First-principles data

| Crystal | Symmetry | System | Method | Remark | Result | experiment |
|---|---|---|---|---|---|---|
| ordered Mg0.25Cd0.25Zn0.5S | P3m1 | Ag on the Cd site, 1 in 4 | mBJ | - | calculated widest DOS gap near the Fermi level EF 2.902 eV; calculated HOMO-LUMO energy gap ΔEHL 0.000 eV | - |
| MgScCrS4 | Imma | neutral Sc-on-Mg antisite, 28-atom cell | optB88-vdW | - | calculated widest DOS gap near the Fermi level EF 0.621 eV; calculated HOMO-LUMO energy gap ΔEHL 0.000 eV | - |
| breyite (CaSiO3) | P-1 | - | HSE06 hybrid DFT | - | calculated widest DOS gap near the Fermi level EF 6.595 eV; calculated HOMO-LUMO energy gap ΔEHL 6.595 eV | - |
| SrAl2S4 | Cccm | neutral Sr-on-Al antisite, 28-atom cell | HSE06 hybrid DFT | - | calculated widest DOS gap near the Fermi level EF 3.092 eV; calculated HOMO-LUMO energy gap ΔEHL 0.000 eV | - |
| Al6PAs5 | Cm | neutral Al vacancy (site 3 of 4), 36-atom cell | PBE0 | doubtful: differences from other cells or methods may come from unequal k-meshes, smearings or other settings | calculated widest DOS gap near the Fermi level EF 1.122 eV; calculated HOMO-LUMO energy gap ΔEHL 1.122 eV; net μ_spin per cell 3 μ_B; highest spin magnetic moment among all atomic sites 0.294 μ_B | - |
| HfSn2GeO8 | P-4m2 | - | GW (G0W0 from r²SCAN) | - | calculated widest DOS gap near the Fermi level EF 3.734 eV; calculated HOMO-LUMO energy gap ΔEHL 3.734 eV | - |
| lithium niobite | P6_3/mmc | Ga on the Nb site, 1 in 8 | HSE06 hybrid DFT | - | calculated widest DOS gap near the Fermi level EF 0.340 eV; calculated HOMO-LUMO energy gap ΔEHL 0.136 eV | - |
| zinc-blende boron phosphide | F-43m | - | optB88-vdW | - | calculated widest DOS gap near the Fermi level EF 1.398 eV; calculated HOMO-LUMO energy gap ΔEHL 1.398 eV | band gap 2.0 eV (zinc blende) |